monoclinic ordered TiSi0.5Ge0.5(0 1 0) slab (C2/m), 5.4 Å thick layer | PW91 | vacuum work function 4.07 eV